DFT results

Q: What does DFT (r2SCAN) give for the (11-20) face of wurtzite MgTe (6.8 Å film) (remark: doubtful: it includes the strain energy of another functional's geometry)?
A: The surface energy is 0.38 J/m².

Q: What does DFT-PBEsol give for the (11-20) face of WC-type MoP (9.6 Å film) (remark: doubtful: it includes the strain energy of another functional's geometry)?
A: The surface energy is 2.72 J/m².

Task: estimate the MACE-MPA-0 (machine-learned potential) result for the (101) face of NiTiSi4 [P4/mmm, #123] (6.3 Å film).
Answer: surface energy 1.24 J/m²

Task: estimate the DFT (r2SCAN) result for the (001) surface of W2MoSi6 [C222] (19.8 Å film).
Answer: surface energy 2.09 J/m²

Task: estimate the WC result for the (001) face of CoFeSi4 [C2/m, #12] (12.9 Å film) (remark: doubtful: it includes the strain energy of another functional's geometry).
Answer: surface energy 2.20 J/m²

Task: estimate the PET-OMAD-S (machine-learned potential) result for the (11-20) surface of Na4TlCl4Br [R-3m] (4.1 Å film).
Answer: surface energy 0.22 J/m²

Task: estimate the DFT-PBE result for the (010) face of AlGaN2 [Cm, #8] (6.3 Å film).
Answer: surface energy 1.90 J/m²

Q: What does DFT-PBEsol give for the (11-20) face of LiSbTe2 [R-3m, #166] (4.3 Å film)?
A: The surface energy is 0.26 J/m².

Task: estimate the DFT-PBE result for the (11-20) face of HgSbTe2 [P-6m2, #187] (7.7 Å film) (remark: doubtful).
Answer: surface energy 0.06 J/m²

Q: What does DFT-PBE give for the (11-20) face of LuKF4 [R-3m, #166] (3.9 Å film)?
A: The surface energy is 0.21 J/m².

Q: What does DFT-PBE give for the (110) face of Ta2O5 [Cmmm, #65] (7.3 Å film) (remark: doubtful: it includes the strain energy of another functional's geometry)?
A: The surface energy is 0.56 J/m².

Q: What does vdW-DF-C09 give for the (110) face of YScN2 [P4/mmm, #123] (14.1 Å film) (remark: doubtful: it includes the strain energy of another functional's geometry)?
A: The surface energy is 1.31 J/m².

Task: estimate the DFT (LDA) result for the (100) face of AlGa4Sb5 [Imm2, #44] (8.7 Å film).
Answer: surface energy 0.67 J/m²

Task: estimate the SevenNet-l3i5 (machine-learned potential) result for the (010) surface of TaNbC2 [C2/m] (7.9 Å film).
Answer: surface energy 2.53 J/m²

Q: What does PET-MAD-S 1.6 (machine-learned potential) give for the (001) face of Zr3CN2 [I4/mmm, #139] (20.8 Å film)?
A: The surface energy is 1.29 J/m².

Q: What does PET-OMat-S (machine-learned potential) give for the (110) face of HfTi2CN2 [I4/mmm, #139] (8.8 Å film)?
A: The surface energy is 1.07 J/m².

Q: What does DFT (r2SCAN) give for the (10-11) face of Gd2O2Se [P-3m1, #164] (12.0 Å film) (remark: doubtful: it includes the strain energy of another functional's geometry)?
A: The surface energy is 1.59 J/m².

Task: estimate the r²SCAN+D3(BJ)-ATM result for the (100) face of Al2GaCa3Sb [Imm2, #44] (10.8 Å film) (remark: doubtful: it includes the strain energy of another functional's geometry).
Answer: surface energy 0.91 J/m²

Task: estimate the MACE-MPA-0 (machine-learned potential) result for the (001) face of ZnSiO3 [C2/m, #12] (22.1 Å film).
Answer: surface energy 0.67 J/m²

Task: estimate the DFT (LDA) result for the (110) face of ZrHfN2 [P4/mmm, #123] (9.0 Å film) (remark: doubtful: it includes the strain energy of another functional's geometry).
Answer: surface energy 1.97 J/m²

Task: estimate the DFT-PBEsol result for the (11-20) face of GaInPAs [P3m1, #156] (8.1 Å film).
Answer: surface energy 0.48 J/m²

Task: estimate the PET-OMat-S (machine-learned potential) result for the (010) face of BiInAuCo [Pmn21, #31] (14.2 Å film).
Answer: surface energy 0.64 J/m²

Task: estimate the DFT-PBE result for the (010) face of MnP-type PtSi (3.6 Å film).
Answer: surface energy 1.08 J/m²

Task: estimate the rigid-ion Morse (force field) result for the (100) surface of Sr2ZrTiO6 [I4/m] (11.2 Å film).
Answer: surface energy 1.73 J/m²

Task: estimate the DFT (LDA) result for the (100) face of NiPtSi2 [Pmn21, #31] (3.5 Å film) (remark: doubtful: it includes the strain energy of another functional's geometry).
Answer: surface energy 2.09 J/m²

Q: What does PET-MAD-S 1.6+D3(BJ) (machine-learned potential) give for the (11-20) surface of GaAlPSb [R3m] (4.1 Å film)?
A: The surface energy is 0.68 J/m².

Task: estimate the PET-OMAD-S (machine-learned potential) result for the (010) face of BiCuTeSe [Pmc21, #26] (8.7 Å film).
Answer: surface energy 0.24 J/m²

Task: estimate the PET-OMat-S (machine-learned potential) result for the (010) face of Ga3Sb2P [Imm2, #44] (12.5 Å film).
Answer: surface energy 0.44 J/m²

Q: What does PET-OMat-S+D3(BJ) (machine-learned potential) give for the (110) face of chalcopyrite MgSiN2 (6.5 Å film)?
A: The surface energy is 2.51 J/m².

Q: What does SCAN give for the (001) face of MgGeO2 [Pnma, #62] (10.1 Å film) (remark: doubtful: it includes the strain energy of another functional's geometry)?
A: The surface energy is 0.55 J/m².

Q: What does DFT (LDA) give for the (100) face of lautite (CuAsS) [Pnma, #62] (16.9 Å film) (remark: doubtful: it includes the strain energy of another functional's geometry)?
A: The surface energy is 0.67 J/m².

Q: What does DFT (r2SCAN) give for the (001) face of sanmartinite (WZnO4) (10.0 Å film) (remark: doubtful: it includes the strain energy of another functional's geometry)?
A: The surface energy is 1.06 J/m².